Computed values

At the PET-OMat-S (machine-learned potential) level, Pd2Co3Si10 (R-3m) shows an elastic constant C44 of 45.78 GPa.
According to PET-OMAD-S (machine-learned potential), Al3Nb3N8 (#166) has an elastic constant C44 of 60.98 GPa.